Computed values

Compound	System	Functional	Remark	Result
reaction AlCl* → Al* + Cl* on Al-terminated D023-ZrAl3(110)	-	harmonic transition-state theory on optB88-vdW//rev-vdW-DF2	the same calculation in rev-vdW-DF2 missed its lab check on barriers	decadic logarithm of the forward rate coefficient in s⁻¹ at 200 °C 9.5; decadic logarithm of the forward rate coefficient in s⁻¹ at 300 °C 10.0; decadic logarithm of the forward rate coefficient in s⁻¹ at 400 °C 10.3; 300 °C reverse rate constant per site at unit coverages, log10(k/s⁻¹) 7.5; log10 of the reactive sticking coefficient at 300 °C 0.0
CpIr(COD)* + O* -> CpIr(cyclo[CCH2CH2CHCHCH2CH2CH])* + OH* on iridium(100)	cod: 1,5-cyclooctadiene	harmonic transition-state theory on RPBE//rev-vdW-DF2	a lower path, on which other bonds change too, may exist; a much lower path may exist	log10 of the forward reaction rate per site in s⁻¹ at unit coverages and 200 °C -7.1; log10 of the forward reaction rate per site in s⁻¹ at unit coverages and 300 °C -3.6; log10 of the forward reaction rate per site in s⁻¹ at unit coverages and 400 °C -1.2
SiCl3F(ads) → SiCl3(ads) + F(ads) on Ti5Si3(0001) with mixed Si/Ti termination	-	harmonic transition-state theory on RPBE//rev-vdW-DF2	the program warned about an electronic state; the barrier may be too low, as DFT didn't follow the whole path	decadic logarithm of the forward rate coefficient in s⁻¹ at 200 °C 9.9; decadic logarithm of the forward rate coefficient in s⁻¹ at 300 °C 10.4; decadic logarithm of the forward rate coefficient in s⁻¹ at 400 °C 10.7; 300 °C reverse rate constant per site at unit coverages, log10(k/s⁻¹) -2.4; log10 of the reactive sticking coefficient at 300 °C 0.0
reaction Hf(CH3)2(Cp)* → Hf(CH3)(Cp)* + CH3* on Hf/N-terminated HfN(100)	-	harmonic transition-state theory on rev-vdW-DF2	this method missed its lab check on barriers; the saddle has no imaginary mode on a rigid slab	decadic logarithm of the forward rate coefficient in s⁻¹ at 200 °C 5.0; decadic logarithm of the forward rate coefficient in s⁻¹ at 300 °C 6.3; decadic logarithm of the forward rate coefficient in s⁻¹ at 400 °C 7.2; 300 °C reverse rate constant per site at unit coverages, log10(k/s⁻¹) 7.0
reaction Al(N(CH3)2)(acac)* → Al(N(CH3)2)* + acac* on Al/Cu-terminated η2-CuAl(001) (axes b < c < a)	acac: acetylacetonate	harmonic transition-state theory on RPBE//rev-vdW-DF2	-	decadic logarithm of the forward rate coefficient in s⁻¹ at 200 °C -1.3; decadic logarithm of the forward rate coefficient in s⁻¹ at 300 °C 1.5; decadic logarithm of the forward rate coefficient in s⁻¹ at 400 °C 3.5; 300 °C reverse rate constant per site at unit coverages, log10(k/s⁻¹) 1.2
SiCl3–Cl bond-breaking step SiCl4* → SiCl3* + Cl* on Si-terminated CoSi2(111) with 3.4 acac nm⁻² preadsorbed	1.49 nm² cell, acac: acetylacetonate	harmonic transition-state theory on rev-vdW-DF2	this method missed its lab check on clean surfaces' barriers; the surface itself rearranges; the layer rearranges into a lower form than its reference; the layer has a lower arrangement that the search missed; the barrier may be too high, as the path starts above the reactants' lowest state; counts from the reactant's rearranged layer; the top may be too high, as its layer is in a higher form than the reactant's; the barrier may be too low, as DFT didn't follow the whole path; may be too fast, as any rise to the separated fragments isn't counted	decadic logarithm of the forward rate coefficient in s⁻¹ at 200 °C 1.4; decadic logarithm of the forward rate coefficient in s⁻¹ at 300 °C 3.5; decadic logarithm of the forward rate coefficient in s⁻¹ at 400 °C 5.0
reaction Ru(C6H6)(chd)* → Ru(cyclo[CCHCHCHCHCH])(chd)* + H* on Al-terminated RuAl(100) precovered with 1.2 chd per nm²	1.61 nm² cell, chd: 1,3-cyclohexadiene	harmonic transition-state theory on rev-vdW-DF2	this method missed its lab check on clean surfaces' barriers; the barrier may be too low, as DFT didn't follow the whole path; may be too fast, as any rise to the separated fragments isn't counted	decadic logarithm of the forward rate coefficient in s⁻¹ at 200 °C 6.2; decadic logarithm of the forward rate coefficient in s⁻¹ at 300 °C 7.1; decadic logarithm of the forward rate coefficient in s⁻¹ at 400 °C 7.8
reaction MoH2Cp2* → MoH2(cyclo[CCHCHCHCH])(Cp)* + H* on Si-terminated tetragonal MoSi2(112) precovered with 4.8 CH3 per nm²	cell cross-section 1.65 nm^2	harmonic transition-state theory on r²SCAN+rVV10//rev-vdW-DF2	the same calculation in rev-vdW-DF2 missed its lab check on clean surfaces' barriers; may be too fast, as any rise to the separated fragments isn't counted	decadic logarithm of the forward rate coefficient in s⁻¹ at 200 °C -4.3; decadic logarithm of the forward rate coefficient in s⁻¹ at 300 °C -1.5; decadic logarithm of the forward rate coefficient in s⁻¹ at 400 °C 0.4; decadic logarithm of the reactive sticking coefficient at 300 °C in the absence of blocking by the layer -14.8
SiI2OCH(CH3)2* → CH3CH(CH3)O* + SiI2* on the Si/Ti-terminated C54-TiSi2(131) surface, indexed with a < b < c	-	harmonic transition-state theory on optB88-vdW//rev-vdW-DF2	the same calculation in rev-vdW-DF2 missed its lab check on barriers; further bonds break past the saddle	decadic logarithm of the forward rate coefficient in s⁻¹ at 200 °C 7.7; decadic logarithm of the forward rate coefficient in s⁻¹ at 300 °C 8.7; decadic logarithm of the forward rate coefficient in s⁻¹ at 400 °C 9.3; 300 °C reverse rate constant per site at unit coverages, log10(k/s⁻¹) 6.7
the reaction CHCHN* → HCN* + CH* on Ni/Si-terminated NiSi(010) (axes b < a < c)	-	harmonic transition-state theory on RPBE//rev-vdW-DF2	the barrier may be too low, as DFT didn't follow the whole path	decadic logarithm of the forward rate coefficient in s⁻¹ at 200 °C 0.2; decadic logarithm of the forward rate coefficient in s⁻¹ at 300 °C 2.5; decadic logarithm of the forward rate coefficient in s⁻¹ at 400 °C 4.1; 300 °C reverse rate constant per site at unit coverages, log10(k/s⁻¹) 2.5
the reaction Mo((CH3)3CN)2(N(CH3)2)2* → Mo(CH3C(CH2)(CH3)N)((CH3)3CN)(N(CH3)2)2* + H* on Mo(110) precovered with 2.3 (CH3)3CN per nm²	1.75 nm² cell	harmonic transition-state theory on RPBE//rev-vdW-DF2	may be too fast, as any rise to the separated fragments isn't counted; the reactant is unbound in this method, so this means little	decadic logarithm of the forward rate coefficient in s⁻¹ at 200 °C 3.1; decadic logarithm of the forward rate coefficient in s⁻¹ at 300 °C 4.9; decadic logarithm of the forward rate coefficient in s⁻¹ at 400 °C 6.2
reaction cyclo[CCHCHCHCH]* → cyclo[CCCHCHCH]* + H* on Si-terminated PtSi(011) (axes b < a < c) precovered with 12.7 Pt per nm²	cell cross-section 1.58 nm^2	harmonic transition-state theory on RPBE//rev-vdW-DF2	the surface itself rearranges; the layer rearranges into a lower form than its reference; an adsorbed state may be short-lived; the layer has a lower arrangement that the search missed; counts from the reactant's rearranged layer; the top may be too high, as its layer is in a higher form than the reactant's; the layer is metastable	decadic logarithm of the forward rate coefficient in s⁻¹ at 200 °C 3.6; decadic logarithm of the forward rate coefficient in s⁻¹ at 300 °C 5.3; decadic logarithm of the forward rate coefficient in s⁻¹ at 400 °C 6.5
reaction Ru(CH3)Cp(CO)2* → Ru(CH3)Cp(CO)* + CO* on Ru(0001) precovered with 6.3 CH3 per nm²	cell cross-section 1.59 nm^2	harmonic transition-state theory on rev-vdW-DF2	this method missed its lab check on clean surfaces' barriers; the layer rearranges into a higher form than its reference, and a lower one may exist; the search may have missed a lower arrangement of the layer; may be too fast, as any rise to the separated fragments isn't counted	decadic logarithm of the forward rate coefficient in s⁻¹ at 200 °C 9.1; decadic logarithm of the forward rate coefficient in s⁻¹ at 300 °C 9.7; decadic logarithm of the forward rate coefficient in s⁻¹ at 400 °C 10.2
CH2C(O)CHCCCH* dissociation into CH2C(O)CHCC* and CH* on Rh(100)	-	harmonic transition-state theory on optB88-vdW//rev-vdW-DF2	the same calculation in rev-vdW-DF2 missed its lab check on barriers	decadic logarithm of the forward rate coefficient in s⁻¹ at 200 °C 3.7; decadic logarithm of the forward rate coefficient in s⁻¹ at 300 °C 5.3; decadic logarithm of the forward rate coefficient in s⁻¹ at 400 °C 6.4; 300 °C reverse rate constant per site at unit coverages, log10(k/s⁻¹) -0.4
the reaction MoCl5* → MoCl4* + Cl* on Si-terminated Mo3Si(110) precovered with 8.9 Si per nm²	1.35 nm² cell	harmonic transition-state theory on rev-vdW-DF2	this method missed its lab check on clean surfaces' barriers; it may split as it lands; further bonds break past the saddle	decadic logarithm of the forward rate coefficient in s⁻¹ at 200 °C 8.6; decadic logarithm of the forward rate coefficient in s⁻¹ at 300 °C 9.3; decadic logarithm of the forward rate coefficient in s⁻¹ at 400 °C 9.7
reaction Al(C2H5)3* → Al(C2H5)2* + C2H5* on the Al termination of θ-CuAl2(001) precovered by hfac at 2.2 per nm²	1.83 nm² cell, hfac: hexafluoroacetylacetonate	harmonic transition-state theory on optB88-vdW//rev-vdW-DF2	the same calculation in rev-vdW-DF2 missed its lab check on clean surfaces' barriers; the layer rearranges into a lower form than its reference; the barrier may be too high, as the path starts above the reactants' lowest state; the surface itself rearranges; counts from the reactant's rearranged layer; the top may be too high, as its layer is in a higher form than the reactant's; the search may have missed a lower arrangement of the layer; only an estimate, as no saddle converged; may be too fast, as any rise to the separated fragments isn't counted	decadic logarithm of the forward rate coefficient in s⁻¹ at 200 °C 6.3; decadic logarithm of the forward rate coefficient in s⁻¹ at 300 °C 7.1; decadic logarithm of the forward rate coefficient in s⁻¹ at 400 °C 7.7
bond scission in SiH3CH3* to give CH3* and SiH3* on Si-terminated NiSi2(111) with a pre-existing Cl adlayer of 9.5 atoms per nm²	cell cross-section 1.15 nm^2	harmonic transition-state theory on RPBE//rev-vdW-DF2	the surface itself rearranges; the barrier may be too high, as the path starts above the reactants' lowest state; the layer rearranges into a higher form than its reference, and a lower one may exist; the reactant is unbound in this method, so this means little	decadic logarithm of the forward rate coefficient in s⁻¹ at 200 °C -35.0; decadic logarithm of the forward rate coefficient in s⁻¹ at 300 °C -27.0; decadic logarithm of the forward rate coefficient in s⁻¹ at 400 °C -21.4
dissociation of adsorbed TaF5 into adsorbed TaF4 and F on the I-covered, Si-terminated TaSi2(10-12) surface (6.5 I nm⁻²)	cell cross-section 1.53 nm^2	harmonic transition-state theory on optB88-vdW//rev-vdW-DF2	the same calculation in rev-vdW-DF2 missed its lab check on clean surfaces' barriers; the surface itself rearranges; an adsorbed state may be short-lived; the search may have missed a lower arrangement of the layer; may be too fast, as any rise to the separated fragments isn't counted	decadic logarithm of the forward rate coefficient in s⁻¹ at 200 °C -3.6; decadic logarithm of the forward rate coefficient in s⁻¹ at 300 °C -0.9; decadic logarithm of the forward rate coefficient in s⁻¹ at 400 °C 1.0
reaction Ti(cyclo[CCHCHCHCH])(N(CH3)2)3* → Ti(N(CH3)2)3* + cyclo[CCHCHCHCH]* on Si-terminated TiSi(210) (axes b < c < a)	-	harmonic transition-state theory on RPBE//rev-vdW-DF2	an adsorbate's ring lies on the surface, and has nearly left its metal	decadic logarithm of the forward rate coefficient in s⁻¹ at 200 °C 2.8; decadic logarithm of the forward rate coefficient in s⁻¹ at 300 °C 4.4; decadic logarithm of the forward rate coefficient in s⁻¹ at 400 °C 5.5
elementary step *Al(CH3CH(CH2)CH3)2I → *Al(CH3CH(CH2)CH3)2 + *I over the Al-terminated Al3Ti (110) facet	-	harmonic transition-state theory on RPBE//rev-vdW-DF2	no saddle, as the path falls straight to the products; further bonds break past the saddle	decadic logarithm of the forward rate coefficient in s⁻¹ at 200 °C 11.7; decadic logarithm of the forward rate coefficient in s⁻¹ at 300 °C 11.8; decadic logarithm of the forward rate coefficient in s⁻¹ at 400 °C 11.9; 300 °C reverse rate constant per site at unit coverages, log10(k/s⁻¹) 7.7; log10 of the reactive sticking coefficient at 300 °C -7.3
the reaction Al(CH2CHCH2)(C2H5)2* → Al(C2H5)2* + CH2CHCH2* on Al-terminated NiAl(100)	-	harmonic transition-state theory on rev-vdW-DF2	this method missed its lab check on barriers	decadic logarithm of the forward rate coefficient in s⁻¹ at 200 °C 12.1; decadic logarithm of the forward rate coefficient in s⁻¹ at 300 °C 12.2; decadic logarithm of the forward rate coefficient in s⁻¹ at 400 °C 12.4; 300 °C reverse rate constant per site at unit coverages, log10(k/s⁻¹) 5.7; log10 of the reactive sticking coefficient at 300 °C 0.0
the reaction AlH2(dmap)* → AlH2* + dmap* on Ni(111)	dmap: 1-dimethylamino-2-propoxide	harmonic transition-state theory on optB88-vdW//rev-vdW-DF2	the same calculation in rev-vdW-DF2 missed its lab check on barriers; only an estimate, as no saddle converged; a reactant or product has no intact minimum; further bonds break past the saddle	decadic logarithm of the forward rate coefficient in s⁻¹ at 200 °C -4.5; decadic logarithm of the forward rate coefficient in s⁻¹ at 300 °C -1.5; decadic logarithm of the forward rate coefficient in s⁻¹ at 400 °C 0.6; log10 of the reactive sticking coefficient at 300 °C 0.0
dissociation of adsorbed Ni(CH2CHCH2)2 into Ni(CH2CHCH2)(CH2CHCH)* and H* on Ni-terminated δ-Ni2Si(100) (lattice parameters b < a < c) bearing 4.8 I atoms per nm²	cell cross-section 1.05 nm^2	harmonic transition-state theory on RPBE//rev-vdW-DF2	close to its periodic image, so may depend on the cell's size; may be too fast, as any rise to the separated fragments isn't counted; the reactant is unbound in this method, so this means little	decadic logarithm of the forward rate coefficient in s⁻¹ at 200 °C 1.3; decadic logarithm of the forward rate coefficient in s⁻¹ at 300 °C 3.2; decadic logarithm of the forward rate coefficient in s⁻¹ at 400 °C 4.6
surface reaction MoO(HCl)(NH2)Cl3(ads) → MoO(NH2)Cl3(ads) + HCl(ads) on Mo/N-terminated β-Mo2N(001)	-	harmonic transition-state theory on optB88-vdW//rev-vdW-DF2	the same calculation in rev-vdW-DF2 missed its lab check on barriers; only an estimate, as no saddle converged	decadic logarithm of the forward rate coefficient in s⁻¹ at 200 °C 10.2; decadic logarithm of the forward rate coefficient in s⁻¹ at 300 °C 10.6; decadic logarithm of the forward rate coefficient in s⁻¹ at 400 °C 10.8; 300 °C reverse rate constant per site at unit coverages, log10(k/s⁻¹) -7.9
the reaction MoCp2* → Mo(cyclo[CCHCHCHCH])(Cp)* + H* on Si-terminated Mo5Si3(110)	-	harmonic transition-state theory on rev-vdW-DF2	this method missed its lab check on barriers	decadic logarithm of the forward rate coefficient in s⁻¹ at 200 °C 10.9; decadic logarithm of the forward rate coefficient in s⁻¹ at 300 °C 11.3; decadic logarithm of the forward rate coefficient in s⁻¹ at 400 °C 11.6; 300 °C reverse rate constant per site at unit coverages, log10(k/s⁻¹) 3.8